DFT results

Q: What does PBE give for Al2Ru (space group No. 139) (-1% biaxial strain parallel to (001))?
A: The strain-induced change in total energy is 2.846 meV per atom and the average in-plane stress (tensile positive) is -3.240 GPa.

Task: estimate the MACE-MPA-0 (machine-learned potential) result for NiFeB2 (space group No. 38) (+1.2% biaxial strain parallel to (001)).
Answer: strain-induced change in total energy 2.594 meV per atom and average in-plane stress (tensile positive) 4.325 GPa

Q: What does bond-order (force field) give for CdZnTe2 (space group No. 160) (+1.5% biaxial strain parallel to (0001))?
A: The strain-induced change in total energy is 3.836 meV per atom and the average in-plane stress (tensile positive) is 1.271 GPa.

Task: estimate the LDA result for SiSn (space group No. 44) (+1.2% biaxial strain parallel to (001)).
Answer: strain-induced change in total energy 2.605 meV per atom and average in-plane stress (tensile positive) 1.327 GPa